Calculated properties

| Formula | Space group | Case | Method | Electron affinity [eV] |
|---|---|---|---|---|
| AuKSe (100) surface | Cmcm | 9.7 Å thick | optPBE-vdW | 2.9 |